| compound | method | stretched C-H bond length in the TS geometry (bond breaking) [Å] | H-O bond length in the transition state (forming bond) [Å] | rigid-slab imaginary frequency at the first-order saddle point, given as a positive number [cm^-1] | net adsorbate charge at the transition state from Bader analysis [e] | ZPVE correction to the forward barrier height [eV] |
|---|---|---|---|---|---|---|
| the reaction CH3NC(CH3)O* + O* → CH3C(O)NCH2* + OH* on Ru(10-15) | rev-vdW-DF2 | 1.53 | 1.14 | 942 | -1.24 | -0.17 |